[HSE06 on r2SCAN geometries] InGaZnO4 in a low-density amorphous state at 5.24 g/cm³, O atom (neighbours Ga at 1.82 Å (which has 3 O), Zn at 2.01 Å (4 O), In at 2.06 Å (6 O); 2.92 Å from the defect) at an O vacancy (charge +1; the missing O was bonded to 1 Ga and 2 Zn; nearest metals Ga at 1.8 Å, Zn at 2.0 Å, Zn at 2.2 Å, Zn at 3.0 Å and Ga at 3.6 Å) (remark: not checked against measurements; a learned potential made the glass; this form is never the stable one in HSE06): isotropic ¹⁷O hyperfine coupling = -55.3 MHz, principal ¹⁷O hyperfine value (smallest in size) = -36.3 MHz, principal ¹⁷O hyperfine value (middle in size) = -36.9 MHz, principal ¹⁷O hyperfine value (largest in size) = -92.5 MHz
[HSE06-D3(BJ)//r2SCAN+rVV10 with a CCSD(T) cluster correction] α-cristobalite SiO2(101) with 4.9 single silanols per nm², etch step (*O)SiF3 + MeOH(g) → *OH + SiF3(OCH3)(g) (MeOH breaking the last Si-O back bond; once the site has reacted with 2 HF), 1.63 nm² cell (remark: not checked against measurements): adsorption energy before reaction (negative if bound) = -0.74 eV, reaction energy (from the separated reactants to the separated products) = 0.30 eV, reaction energy (from the separated reactants to the adsorbed products, before desorption) = -0.32 eV, desorption energy of the gaseous product = 0.62 eV